Simulation summary

compound & symmetry & method & nearest neighbours (Zn–Cl) [Å] & nearest neighbours (Sn–Cl) [Å] \\
\hline
Zn2SnCl6 & C2/c & r2SCAN+rVV10 & 2.26 & 2.61 \\